LDA run on titanium tungsten molybdenum sulfide TiW2MoS8 in P3m1, +1.5% uniaxial strain along [11-20] finished: computed Eg = 0.00 eV
PBE run on In3Ga4AlSb8 in Pm finished: computed Eg = 0.00 eV
r2SCAN run on Ru-Pt-Ni compound Ru3PtNi8 in C2/m finished: DOS near EF (about ±0.4 eV) = 1.646 states/eV per atom
PET-OMat-S (machine-learned potential) run on ordered GeS0.5Se0.5 in R-3m finished: bulk elastic modulus = 58 GPa
PBE run on ordered In0.75Ga0.25 in Cmmm (remark: doubtful) finished: mean carrier speed at the Fermi energy = 10.67 10⁵ m/s
PET-MAD-S 1.6 (machine-learned potential) run on yttrium scandium nitride YSc2N3 in P4/mmm, -0.75% biaxial strain in the (100) plane finished: energy relative to the unstrained structure = 1.813 meV atom⁻¹, mean in-plane stress (negative in compression) = -3.108 GPa
PBEsol run on CrOBr, sheet, +1.5% biaxial strain in its plane finished: CBM depth below vacuum = 4.84 eV
LAK run on InGaNSb in P3m1 (remark: doubtful) finished: mean carrier speed at the Fermi energy = 4.578 10⁵ m/s
PBEsol run on WTiO4 in Cmmm, +1.12% shear strain between [100] and [010] finished: DOS near EF (about ±0.2 eV) = 0.583 states/eV per atom, energy relative to the unstrained structure = 0.185 meV atom⁻¹, σ_shear = 0.502 GPa
PET-OMat-S+D3(BJ) (machine-learned potential) run on Sn3S2Se4 in Cm finished: bulk elastic modulus = 35 GPa
PBE0 run on hexagonal-diamond Ge, -2.4% biaxial strain in the (10-10) plane, other dimensions held (remark: doubtful: the step to a band edge, which was taken from another method's bands, may not hold here) finished: computed Eg = 0.00 eV
SevenNet-l3i5 (machine-learned potential) run on WAlCrN3 in R32 finished: minimum optical phonon frequency ω_min at the Γ point (imaginary modes negative) = -79.40 1/cm